Computed values

orthorhombic Pt5PdGe2Si (Amm2) was studied in LAK, where its theoretical electronic band gap equals 0.00 eV.
Within r²SCAN, monoclinic InGa2AsBi2 (Cm) (on the lattice of InAl2AsBi2) is found to have a mean density of states in a window of roughly ±0.2 eV centred on E_F of 0.050 states/eV per atom.
rhombohedral AlBNAs (R3m) (at 2 GPa) was studied in rev-vdW-DF2, where its mean density of states in a window of roughly ±0.2 eV centred on E_F equals 0.147 states/eV per atom.
Within PBE+D4, trigonal CdHgAsCl (P3m1) (at 0.5 GPa) is found to have an average volume per atom of 30.1 Å^3/atom.